First-principles data

Sr6CaSn(BO3)6 (R-3), (31-42) slab, terminated by Sr (out of Sr3B3O5) over O, a half-occupied layer of O, a half-occupied layer of O, Sr2B3O5 (out of Sr3B3O5) and O, from the bulk band edges; r2SCAN; CBM depth below vacuum 0.89 eV
Ti3Se4 (C2/m), (001) slab, terminated by a half-occupied layer of Se over a half-occupied layer of Ti, a half-occupied layer of Se and Ti; r2SCAN; outward relaxation of surface Se atoms relative to the slab center -0.05 Å